Computed values

Q: What does r2SCAN give for an O atom (bonded to 2 In, 1 Ga and 1 Zn; 3.81 Å from the defect) at an O vacancy holding two H (charge +2; as one H on metal and a hydroxyl; the missing O was bonded to 1 In and 2 Ga; nearest metals Ga at 1.9 Å, Ga at 2.1 Å, In at 2.3 Å, Zn at 2.9 Å and Zn at 3.1 Å) in InGaZnO4 (amorphous) (remark: such values missed their lab check; a learned potential made the glass; includes a lasting rearrangement of the glass)?
A: The ¹⁷O quadrupole coupling constant (C_Q) is 4.94 MHz and the quadrupolar asymmetry parameter ηQ is 0.42.